DFT (LDA) run on LaAu (010) surface (Cmcm), slab thickness = 22.7 Å finished: density of states within about 0.2 eV of the Fermi level = 0.898 states/eV per atom
DFT-PBE run on AuCd, thin film exposing the (11-20) face, t ≈ 8 Å, outermost Cd atoms replaced with Li (remark: doubtful) finished: density of states within about 0.2 eV of the Fermi level = 0.352 states/eV per atom
DFT (r2SCAN) run on ZrTiSi2 (Pmn21), (100) surface, 7.5 Å film finished: density of states within about 0.2 eV of the Fermi level = 0.526 states/eV per atom
DFT-PBEsol run on In, (001) film, about 14 Å thick finished: density of states within about 0.2 eV of the Fermi level = 0.485 states/eV per atom
DFT-PBE run on Na2Au2PbGe (010) surface (Cm), slab thickness = 6.9 Å finished: density of states within about 0.2 eV of the Fermi level = 0.410 states/eV per atom
DFT-PBE run on delta′-Ti2N (001) surface, slab thickness = 13.2 Å finished: density of states within about 0.2 eV of the Fermi level = 0.577 states/eV per atom
vdW-DF2 run on TiFeS2 (10-10) surface (P-3m1), slab thickness = 8.7 Å (remark: doubtful) finished: density of states within about 0.2 eV of the Fermi level = 0.791 states/eV per atom, spin polarisation near the Fermi level = -61.05 %, largest spin moment on one atom = 2.688 μB
DFT-PBEsol run on lacunar spinel GaTa4Se8 (001) surface, slab thickness = 15.5 Å finished: density of states within about 0.2 eV of the Fermi level = 0.374 states/eV per atom
DFT-PBE run on FeSi2 (Fm-3m), (111) surface, 15.6 Å film finished: density of states within about 0.2 eV of the Fermi level = 0.872 states/eV per atom, largest spin moment on one atom = 0.019 μB
DFT-PBE run on WMo2 (010) surface (Fmmm), slab thickness = 6.7 Å finished: density of states within about 0.2 eV of the Fermi level = 0.938 states/eV per atom
DFT-PBE run on W2Mo (001) surface (Fmmm), slab thickness = 20.0 Å finished: density of states within about 0.2 eV of the Fermi level = 0.611 states/eV per atom
DFT-PBE run on Ni3Sn2Sb2 (C2/m), (001) surface, 5.2 Å film finished: density of states within about 0.2 eV of the Fermi level = 0.629 states/eV per atom
DFT-PBEsol run on B2 FeRh (Pm-3m), (110) surface, 6.4 Å film finished: density of states within about 0.2 eV of the Fermi level = 0.891 states/eV per atom, spin polarisation near the Fermi level = -49.85 %, largest spin moment on one atom = 3.228 μB
DFT-PBE run on AlV (P-6m2), (11-20) surface, 4.1 Å film finished: density of states within about 0.2 eV of the Fermi level = 0.969 states/eV per atom
DFT (LDA) run on C49 TiSi2 (100) surface (Cmcm), slab thickness = 3.5 Å finished: density of states within about 0.2 eV of the Fermi level = 1.142 states/eV per atom
DFT-PBE run on FeB-type YNi (010) surface, slab thickness = 4.1 Å (remark: doubtful) finished: density of states within about 0.2 eV of the Fermi level = 0.492 states/eV per atom